- Co₃PtPdNi₇ in Pmmm, No. 47: PBEsol theoretical density 10.95 g/cm3, ⟨d_NN⟩ 2.457 Å, cell parameter a 3.615 Å, b lattice parameter 3.619 Å, c-axis length 10.31 Å, average distance from the Co site to its 12 nearest neighbors 2.516 Å
- Ni2Pt in P-3m1, on the lattice of Ir2Pt: r²SCAN+SOC near-Fermi-level density of states (DOS, window half-width ≈ 0.2 eV) 1.284 states/eV per atom, largest atomic spin magnetic moment 0.930 Bohr magnetons, maximum absolute local orbital moment 0.071 Bohr magnetons
- AgCuO in P2₁/m, No. 11: MACE-MPA-0 (machine-learned potential) E_f -0.34 eV atom⁻¹
- Al₄ZrGeS₁₀ in Amm2, No. 38, -0.5% isotropic strain within the (100) plane: PBEsol computed direct band gap 0.716 eV
- GeBiS in C2/m, No. 12: r²SCAN+rVV10 near-Fermi-level density of states (DOS, window half-width ≈ 0.2 eV) 0.147 states/eV per atom
- AlWMo₂Co₁₂ in P-6m2, No. 187: PET-OMat-S (machine-learned potential) Voigt–Reuss–Hill shear modulus 106.7 GPa, VRH-averaged elastic modulus E 273.8 GPa, C11 368.7 GPa, C12 155.1 GPa, C13 110.8 GPa, C33 403.7 GPa
- HfNiC₂ in P4/nmm, No. 129: WC E_f -0.36 eV atom⁻¹
- Ir₇Sn in Fm-3m, No. 225, same cell size and shape as Pt₇Sn: PET-OMat-S (machine-learned potential) bulk modulus B_0 212 GPa